Calculated properties

ordered Sn0.2Ge0.2Si0.6 (space group #12) by AM05 -> near-Fermi-level density of states (DOS, window half-width ≈ 0.4 eV) 0.086 states/eV per atom
Sc4Ru3Co (space group I4/mmm), neutral Sc vacancy, 32-atom cell by r2SCAN+rVV10+SOC -> near-Fermi-level density of states (DOS, window half-width ≈ 0.4 eV) 0.888 states/eV per atom
lanthanum tantalum oxide LaTa4O12 (space group #229), neutral vacant oxygen site, 34-atom cell by r2SCAN meta-GGA -> near-Fermi-level density of states (DOS, window half-width ≈ 0.4 eV) 0.000 states/eV per atom
Ti3S5Te (space group #156), antimony substitutional on tellurium, 1 in 4 by vdW-DF-cx -> near-Fermi-level density of states (DOS, window half-width ≈ 0.4 eV) 0.406 states/eV per atom
CuSbTe (space group #198), iodine substitutional on tellurium, 1 in 8 by DFT-LDA -> near-Fermi-level density of states (DOS, window half-width ≈ 0.4 eV) 0.532 states/eV per atom
Ni2Au3CuSn6 (space group P-3m1), neutral Cu-on-Au antisite (next to 1 Cu, 1 Ni and 6 Sn), 36-atom cell by DFT (PBEsol) -> near-Fermi-level density of states (DOS, window half-width ≈ 0.4 eV) 0.399 states/eV per atom
Mg4IrNiIn2 (space group P-6m2), Al substituting for Mg (next to 3 In, 3 Ir, 4 Mg and 1 Ni), 6.25% Al by r2SCAN meta-GGA -> near-Fermi-level density of states (DOS, window half-width ≈ 0.4 eV) 0.432 states/eV per atom
B5N3As2 (space group #8), tellurium substitutional on arsenic (site 1 of 2), 1 in 6 by DFT (PBEsol) -> near-Fermi-level density of states (DOS, window half-width ≈ 0.4 eV) 0.099 states/eV per atom
Fe-Co-Ni compound Fe3Co2Ni3 (space group #156), manganese substitutional on iron (site 1 of 3), 16.7% Mn by DFT (PBEsol) -> near-Fermi-level density of states (DOS, window half-width ≈ 0.4 eV) 1.264 states/eV per atom, electron spin polarization in an energy window around E_F -21.11 %, total spin magnetic moment of the cell 19.77 μB, maximum site-projected spin moment 2.349 μB
Mn-Fe-Ni compound MnFe2Ni (space group #156), neutral antisite nickel on the iron sublattice (next to 9 Fe and 3 Mn), 36-atom cell by r2SCAN meta-GGA (remark: doubtful: the cells may differ in a second way, such as a distortion that only some of them made, so their differences needn't come from the stated change) -> near-Fermi-level density of states (DOS, window half-width ≈ 0.4 eV) 0.846 states/eV per atom, electron spin polarization in an energy window around E_F -61.89 %
SrAuZn11 (space group P-1) by r2SCAN meta-GGA -> near-Fermi-level density of states (DOS, window half-width ≈ 0.4 eV) 0.301 states/eV per atom
In3S4 (space group I41/amd), Ni substituting for In (6-fold site), 1 in 12 by HSE06 hybrid DFT -> near-Fermi-level density of states (DOS, window half-width ≈ 0.4 eV) 0.086 states/eV per atom, electron spin polarization in an energy window around E_F -8.11 %
Zr-Zn-Sn compound Zr5ZnSn3 (space group #193) by rMS-RPBEl -> near-Fermi-level density of states (DOS, window half-width ≈ 0.4 eV) 0.714 states/eV per atom
SrAg7Zn5 (space group C2) by r2SCAN meta-GGA -> near-Fermi-level density of states (DOS, window half-width ≈ 0.4 eV) 0.325 states/eV per atom
Hf4C3Sb (space group #194), neutral hydrogen in an interstitial position, 48-atom cell by HSE06 hybrid DFT (remark: doubtful) -> near-Fermi-level density of states (DOS, window half-width ≈ 0.4 eV) 0.280 states/eV per atom
Co-Ni-Ag-Cu compound Co5NiAgCu (space group #3), neutral vacant silver site, 32-atom cell by r2SCAN+rVV10 -> near-Fermi-level density of states (DOS, window half-width ≈ 0.4 eV) 0.835 states/eV per atom, electron spin polarization in an energy window around E_F -68.14 %, total spin magnetic moment of the cell 41.34 μB, maximum site-projected spin moment 2.104 μB